Computed values

compound; case; theory; change in supercell dipole along the outward surface normal, from the pre-reaction surface to the post-reaction surface free of gaseous products [e Å]
α-quartz SiO2(0001) with 9.7 F per nm²; "etch step (*O)SiF3 + CHF3(g) → *OCHF2 + SiF4(g) (CHF3 breaking the last Si-O back bond; once the site has reacted with 1 HF), 1.44 nm² cell"; r²SCAN+rVV10; -0.02